Computed values

Crystal & Space group & Case & Method & Remark & Result \\
\hline
InP (dopant: Zn, dopant density: 1.2×10¹⁵/cm³, applied strain: +0.52%) & - & - & effective-mass theory with HSE06 parameters and dopant level & the next with an even envelope & splitting ΔE to the next level 24.9 meV \\
SmScPd & No. 189 & - & DFT-r2SCAN & - & ρ 7.06 g/cm3; signed distance to the hull of all other phases (positive above) 35 meV atom⁻¹; D(E$_F$) 0.99 per eV per atom \\
trisodium orthovanadate & No. 114 & ion: Na, by: vacancy & the learned potential PET-MAD (on structures that it relaxed and DFT didn't) & - & E$_m$ for Na vacancy migration (ML potential) 0.14 eV; activation energy for sodium migration in all three dimensions by the vacancy mechanism, from a machine-learned interatomic potential 0.19 eV \\
niobium dioxychloride & No. 11 & - & DFT-HSE06 & - & computed smallest direct gap 4.17 eV \\
HfO2: polar orthorhombic HfO2 with 1 Al, 1 La and 1 O added, and 2 Hf removed, in charge state −2, structure 8101e6 & - & - & PBEsol & - & E$_{rel}$ (start = 0) 0.18 eV \\
PdPtGe & Pnma & (011) surface & DFT-r2SCAN & - & surface energy 1.03 J m⁻² \\
(130)-oriented RaNiSi surface & No. 12 & nonmagnetic calculation & DFT-r2SCAN & - & surface energy 0.70 J m⁻² \\
sodium lanthanum titanate & No. 11 & - & DFT-r2SCAN & - & formation energy -3.29 eV atom⁻¹ \\
OsAl3 & P42/mnm & - & DFT-r2SCAN & - & formation energy -0.46 eV atom⁻¹ \\
La$_2$AlGe & No. 59 & - & DFT-PBE & - & computed band gap E$_g$ 0.00 eV \\
ZnTeO$_4$ & No. 14 & - & r2SCAN+rVV10 & - & net magnetic moment μ 0.00 μB per atom \\
ThAl$_4$C$_4$ & No. 87 & - & r2SCAN+rVV10 & - & computed band gap E$_g$ 0.15 eV \\